Crystal  Case  Theory  Remark  Result
an extra Mg atom in amorphous HfO2  charge +2, mean over cells' lowest sites  r²SCAN  a learned potential made the glass  Bader charge of Mg 1.75 e; net spin moment 0.0 μB
Ru(0001) with a quarter monolayer of atomic oxygen adsorbed at hcp hollows in a (2×2) arrangement  C atom (in C6H6, which has no bond to the surface; bonded to H and 2 C; one of 6 alike) of reacted (benzene)(1,3-cyclohexadiene)ruthenium (split into C6H8Ru (on O and Ru) and C6H6 (with no bond to the surface)), coverage 0.99 per nm²  PBEsol ΔSCF on r2SCAN+rVV10 geometries  not checked against measurements; other products may be lower; a charge-transfer final state, so the main line may lie higher  core-level C 1s binding-energy shift (relative to C bonded to H, 2 C and Ru in gaseous Ru(C6H6)(chd), a mean over 6 such atoms, after adding the adsorbate-free surface's work function) -0.89 eV